DFT results

B3LYP-D4/C-PCM with 12 explicit outer waters predicts that [Mg(C₆H₆O₇)(H₂O)₃] dissolved in water (octahedral, singlet, ligand bound by 1 alcohol OH and 2 carboxyl O, protonated at carboxyl O and coordinated alcohol O; ligand, in any protonation state: citrate) has an average Mg–O bond distance for coordinated carboxy groups of 2.064 Å, an average magnesium–alcohol OH bond length of 2.158 Å, an average Mg–Ow bond distance of 2.086 Å, a hydrogen-bond number NHB (donor: solute, acceptor: outer waters) of 7 and a number of H-bonds accepted from outer-shell waters of 7.